{"formula": "reaction AlCl* + H* → Al* + HCl* on Al/Cu-terminated θ-CuAl2(101)", "xc": "harmonic transition-state theory on rev-vdW-DF2", "remark": "this method missed its lab check on barriers", "log10(kf/s⁻¹) at 200 °C, per site at unit coverages": -4.1, "log10(kf/s⁻¹) at 300 °C, per site at unit coverages": -1.1, "log10(kf/s⁻¹) at 400 °C, per site at unit coverages": 1.1, "log10 of the reverse rate constant in s⁻¹ at 300 °C, per site at unit coverages": 11.5}
{"formula": "fluorite calcium fluoride", "case": "V_Ca–Y_Ca center, charge -1, atom: F with 1 Y at 2.18 Å and 2 Ca at 2.32 Å, 2.2 Å from the defect", "xc": "HSE06 ΔSCF on r2SCAN geometries", "remark": "such values missed their lab check, which had only other elements", "binding-energy shift of the F 1s photoemission peak from its position in the defect-free material [eV]": -0.42}
{"formula": "RuCp2 adsorbed on hydroxylated tetragonal SrTiO3(001), SrO-ended, with 3.3 OH that bridge two Sr and 3.3 lattice OH per nm²", "case": "molecularly adsorbed at 0.83 per nm²", "xc": "rev-vdW-DF2//r2SCAN+rVV10", "remark": "not checked against measurements; the real surface's reconstruction is left out; the surface is metastable, as it has a lower form", "binding energy to the surface (negative if bound) [eV]": -0.64}
{"formula": "zero-bias MIM junction of FE Hf0.5Zr0.5O2(001) (Pca2_1) with Mo(110) on both sides", "case": "8 cation planes thick, ordered alloy, bcc Mo strained to fit the film, abrupt single-domain model, polarization counted from cubic fluorite, with W in place of the metal of the electrode's first plane at its top interface, at the top electrode", "xc": "PBEsol on r2SCAN+rVV10 geometries", "remark": "the same calculation in r2SCAN+rVV10 missed its lab check; includes any change in the interface's bonding", "electron barrier with polarization pointing away from the electrode minus that with it pointing toward the electrode [eV]": -0.45}
{"formula": "titanium disilicide", "sg": "Fddd", "case": "freestanding 1.24 nm thick membrane with (111) surface orientation, made, a the shortest and c the longest lattice parameter, 20-atomic-layer film, Si-terminated top and bottom by a cut 0.28 Å above the next Si layer, O coverage of 4.4 atoms/nm² as an ordered layer on the top face, temperature 300 K, transport direction [1-10]", "xc": "r2SCAN", "remark": "not checked against measurements; partly reconstructed from the ideal cut; for the clean film: partly reconstructed from the ideal cut", "ballistic conductance ratio G/G_clean (same crystallographic direction)": 0.926}
{"formula": "4H-silicon carbide", "case": "Si-site vanadium neighboring C-site S, 4H polytype, charge +1, spin 1, on the quasi-cubic site of C and the quasi-cubic site of Si, about C3v symmetry, nucleus: V with 4 C at 1.98 to 2.48 Å and 1 S at 2.31 Å, part of the defect and with the most spin", "xc": "PBEsol on HSE06 geometries", "remark": "transition-metal guests' couplings missed their lab check; the orbital term is left out, and may be large", "isotropic part of the ⁵¹V A tensor [MHz]": -83.3, "axial anisotropy (A∥ − A_iso)/2 of the ⁵¹V hyperfine tensor [MHz]": 34.2}
{"formula": "the aqueous oxidation of the Si-H bond of SiH(NH2)2-H (a cluster model of hydrogen-rich nitride or polysilazane) by HO2⁻", "case": "3 further explicit waters, etchant at 1 mol/L, multistep oxidation", "xc": "PBE0-D3(BJ)/SMD//B3LYP-D4", "remark": "this method missed its lab check", "Gibbs free energy of the reactant complex relative to the separated reactants at 25 °C [kJ mol⁻¹]": 11.1, "ΔG at 25 °C from the separated reactants to the first transition state (Si–O bond formation with hydrogen transfer) [kJ mol⁻¹]": 35.8, "relative free energy ΔG of the adduct IM1 at 25 °C (separated reactants taken as zero) [kJ mol⁻¹]": 16.8, "ΔG‡(TS2, H transfer) measured from the separated reactants at 25 °C [kJ mol⁻¹]": 21.6, "second-intermediate free energy referenced to the free reactants (adduct, 25 °C) [kJ mol⁻¹]": -6.6, "Gibbs free energy of the third transition state (Si–O bond formation with 2 H transfers) relative to the separated reactants at 25 °C [kJ mol⁻¹]": 56.3}
{"formula": "amorphous In-Ga-Zn oxide (In:Ga:Zn = 2:1:3)", "case": "O atom (bonded to 2 In, 1 Ga and 1 Zn at 1.94 to 2.42 Å), defect-free, quenched sample 4", "xc": "HSE06 on r2SCAN geometries", "remark": "such values missed their lab check; a learned potential made the glass", "¹⁷O quadrupolar coupling constant C_Q [MHz]": 2.17}
{"formula": "anatase titania", "sg": "I41/amd", "case": "migration of the Au interstitial, path: the lowest for long-range travel, charge +3", "xc": "HSE06", "remark": "not checked against measurements", "lowest principal component of the activation elastic dipole tensor, transition state minus the orientation average of the ground state (positive if the crystal expands) [eV]": -5.3, "ΔP2 (ΔP1 ≤ ΔP2 ≤ ΔP3), principal values of the saddle-point elastic dipole minus the orientation-averaged ground-state dipole, positive = expansive [eV]": 4.2, "max. principal value of the migration dipole tensor, transition state minus orientational average of the ground state (> 0 for expansion) [eV]": 10.9}
{"formula": "zinc(II) oxide", "case": "P_O, total magnetic moment 1 μB for q = +2 and 0 μB for q = +1", "xc": "DD-r2SCAN", "remark": "one charge is never the lowest (negative U); such values missed their lab check", "vertical emission energy for radiative electron capture at charge state +2 [eV]": 0.81, "E_opt (vertical), electron photoionization to the conduction band from charge +1 [eV]": 2.67, "vertical emission energy for recombination of a valence band hole with the defect in charge state +1 [eV]": 0.68, "Franck-Condon photoionization energy for hole release from charge +2 [eV]": 2.54}
{"formula": "ligand loss from adsorbed Al(N(CH3)2)3Br to adsorbed Al(N(CH3)2)2Br plus adsorbed N(CH3)2 on D0₂₃ ZrAl3(110) with Al termination", "xc": "harmonic transition-state theory on optB88-vdW//rev-vdW-DF2", "remark": "the same calculation in rev-vdW-DF2 missed its lab check on barriers", "base-10 logarithm of the forward reaction rate constant in s⁻¹ at 200 °C": 9.2, "base-10 logarithm of the forward reaction rate constant in s⁻¹ at 300 °C": 9.8, "base-10 logarithm of the forward reaction rate constant in s⁻¹ at 400 °C": 10.2, "log10 of the reverse rate constant in s⁻¹ at 300 °C, per site at unit coverages": -1.1}
{"formula": "Ga dangling bond (backed by three N) with added NH2 near the interface of Al2SiO5 on GaN(0001)", "case": "0.8 Å from the Al2SiO5/Ga-face GaN(0001) interface (interface 1), on the GaN side", "xc": "r2SCAN", "remark": "one site in one model; the passivant also bonds to other atoms; its depth differs with its charge; this method missed its lab check", "N-H bond length, charge state 0 [angstrom]": 1.013, "harmonic wavenumber of the N-H stretching vibration for charge state 0 [1/cm]": 3518, "anharmonically corrected N-H stretching frequency, q = 0 [1/cm]": 3367, "harmonic N–D stretching frequency, charge state 0 [1/cm]": 2571, "anharmonic ν(N-D), q = 0 [1/cm]": 2489}